{"compound": "amorphous O60La20Al20", "system": "O vacancy, mean across sites", "method": "r2SCAN", "remark": "the same calculation in HSE06 failed its lab check; a learned potential made the glass", "(+/2+) thermodynamic transition level above the valence band edge [eV]": 2.82, "(0/+) thermodynamic transition level above the valence band edge [eV]": 2.85, "(-/0) thermodynamic transition level above the valence band edge [eV]": 3.93, "(2-/-) thermodynamic transition level above the valence band edge [eV]": 4.16, "(0/2+) thermodynamic transition level above the valence band edge [eV]": 2.83, "(2-/0) thermodynamic transition level above the valence band edge [eV]": 4.05}
{"compound": "amorphous ZrO2", "system": "Be on Zr's site, mean over sites", "method": "r2SCAN", "remark": "the same calculation in HSE06 failed its lab check; a learned potential made the glass", "(-/0) thermodynamic transition level above the valence band edge [eV]": 1.19, "(2-/-) thermodynamic transition level above the valence band edge [eV]": 0.36, "(2-/0) thermodynamic transition level above the valence band edge [eV]": 0.77}